Computed values

NiCrF5 (C2/c) by HSE06 → average nearest-neighbor distance at the 7-coordinate Ni site 2.193 Å